| crystal | symmetry | system | theory | result |
|---|---|---|---|---|
| AlCr$_2$LiSi$_2$ | P4mm | - | r²SCAN | B$_0$ 79 GPa |
| GaNi$_3$Si$_2$(10-10) surface | P6/mmm | no spin | r²SCAN | E$_{surf}$ 1.68 J m-2 |